At the transition-state theory on RPBE//r²SCAN+rVV10 level, the reaction SiH2Cl* → SiH2* + Cl* (further dissociation; following SiH2Cl2 → SiH2Cl* + Cl*; the grafted Si is bonded to two Ir of the surface) on bare Ir(111) surface (1.02 nm² cell) (remark: not checked against measurements; a ligand had already left the adsorbed group, unlike in the equation; the starting fragment isn't quite the equation's) shows a log10 of the rate constant in s⁻¹ at 100 °C of 9.2, a log10 of the rate constant in s⁻¹ at 200 °C of 9.9, a log10 of the rate constant in s⁻¹ at 300 °C of 10.3 and a log10 of the rate constant in s⁻¹ at 400 °C of 10.6. According to transition-state theory on HSE06-D3(BJ)//r²SCAN+rVV10 with a ωB97M-V cluster correction, the reaction NH2* → NH* + H* (decomposition of an adsorbed fragment; the group's H moves to a surface C atom that is two bonds from its site) at two neighbouring atoms of a step's edge (C-NH2 and bare C) on otherwise H-terminated 4H-SiC(0001) with bilayer steps (2.62 nm² cell) (remark: r2SCAN+rVV10 missed its lab check on barriers; the reference surface relaxed to a lower form) has a log10 of the rate constant in s⁻¹ at 1100 °C of 8.0, a log10 of the rate constant in s⁻¹ at 1350 °C of 8.7 and a log10 of the rate constant in s⁻¹ at 1600 °C of 9.3.